Crystal & Space group & Theory & Remark & ε$_{s}$ \\
\hline
BeCdZn$_{2}$S$_{4}$ & R3m, No. 160 & r2SCAN & - & 8.9 \\
Zn$_{6}$S$_{5}$O & Pm, No. 6 & PBEsol & doubtful & 10.6 \\